single Zn atom adsorbed at an A-type, square-microfaceted step of Cu(111) by transition-state theory on PBEsol with r²SCAN+rVV10's prefactor (remark: the same calculation in r2SCAN+rVV10 missed its lab check on barriers) → rate per path of hopping along the step's foot (25 °C) 7.2e+07 s⁻¹, rate per path of hopping along the step's foot (100 °C) 6.3e+08 s⁻¹, rate per path of hopping along the step's foot (250 °C) 7.5e+09 s⁻¹, rate per path of hopping along the step's foot (400 °C) 3e+10 s⁻¹